ZrCu2Ga (No. 225), uniaxial strain ε = -1.5% along [111] / HISS+SOC / theoretical E_g 0.00 eV
wurtzite AlP (P63mc), +2% biaxial strain in the (0001) plane / HSE / theoretical E_g 2.57 eV [measured: unstrained AlP (zincblende, F-43m): band gap = 2.45 eV (298 K, indirect)]
NaIn2GaCl4 (No. 10) / HSE / theoretical E_g 1.95 eV
Li2SiO3 (lithium metasilicate) (No. 9) / HSE / theoretical E_g 7.14 eV
Cs2GaScO4 (No. 10) / HSE / theoretical E_g 3.52 eV
In2GaAl2N5 (No. 119) / GGA-PBEsol / theoretical E_g 1.01 eV
LiAgMgSiSe3Te (No. 1) / r²SCAN / theoretical E_g 1.73 eV
Zr3Cu (No. 123) / HISS / theoretical E_g 0.00 eV
Ta3ZrW2C3 (No. 156) / GGA-PBEsol / theoretical E_g 0.00 eV
Cs3KAu2AsP (No. 6), biaxially strained by +2% in the (001) plane / r²SCAN / theoretical E_g 1.11 eV
SrCa2F6 (No. 162), biaxially strained by -0.8% in the (0001) plane / HSE / theoretical E_g 8.89 eV
CsNaCd2As2 (No. 164) / GGA-PBEsol / theoretical E_g 0.00 eV